MnMoO(PO4) (C2/c, No. 15) / r²SCAN+U / volume 12.3 Å³ per atom
PbFeO3 (P4mm, No. 99) / r²SCAN+U / volume 13.0 Å³ per atom
Ti6Ni7 (R-3m, No. 166) / r2SCAN meta-GGA / volume 13.0 Å³ per atom
AcCdInO4 (P21/c, No. 14) / r2SCAN meta-GGA / volume 14.4 Å³ per atom